Q: What does r2SCAN give for Ba2F6Mg (I4/mmm) (biaxial ε∥ = +0.75%, (001) plane)?
A: The low-frequency dielectric constant is 13.1.

Q: What does r2SCAN+D3(BJ)-ATM give for Sr5CdO6 (C2/m)?
A: The average electron effective mass is 0.38 m_0.

Q: What does PBEsol+D3(BJ) give for IO2F (Cc) (+1% biaxial strain in the (010) plane) (remark: doubtful: this method may have relaxed the cell to another structure than the given one)?
A: The volume per atom is 14.3 Å³ per atom.

Task: estimate the HSE06 result for As4BeGeSiZn (I-4).
Answer: formation energy from the elements -0.26 eV atom⁻¹

Q: What does PET-OMat-S (machine-learned potential) give for GaLaNSi (P4/nmm)?
A: The B0 is 80 GPa.

Q: What does r2SCAN give for RbFeSe2 (I-4m2) (remark: not the ground state; doubtful: it relaxed to a cell whose proportions differ from the given one's by over 8%; without LO-TO splitting)?
A: The highest optical phonon frequency at Γ is 256 1/cm.

Task: estimate the r2SCAN result for Hg5MgS3Se3 (P3m1).
Answer: formation energy from the elements -0.45 eV atom⁻¹

Task: estimate the PET-OMAD-S (machine-learned potential) result for CuGaGe (F-43m).
Answer: polycrystalline P-wave velocity 4.008 km/s, polycrystalline transverse sound velocity 1.735 km/s and ΘD (elastic) 230.7 K

Q: What does r2SCAN+rVV10 give for BSe (boron monoselenide) (P63/mmc)?
A: The volume per atom is 13.3 Å³ per atom.

Task: estimate the MS-B86bl result for BaMgO8S2 (P-3m1).
Answer: formation energy from the elements -2.04 eV atom⁻¹

Q: What does r2SCAN give for H6K2MgZn (Fm-3m)?
A: The average electron effective mass is 0.30 m_0.

Task: estimate the HSEsol result for γ-iron disilicide (biaxial ε∥ = -0.5%, (111) plane) (remark: without LO-TO splitting).
Answer: highest optical phonon frequency at Γ 343 1/cm